formula; case; method; remark; EB(Ti 2p3/2) (EF = 0, calibrated to one experimental line) [eV]
bare TiSi2 (001) substrate (C54 phase); "surface Ti atom (bonded to 8 Si, and to Cl and W of the adsorbate; level with the adsorbate-free surface's top heavy atom; one of 2 alike) beside intact adsorbed WCl5, coverage 0.64 per nm²"; PBEsol ΔSCF on r2SCAN+rVV10 geometries; "its lab check passed, but had no case like this; the thin slab distorts; the surface is metastable, as it has a lower form; its calibration, in a metal, may not carry over; at best metastable, as a reacted form is lower"; 453.98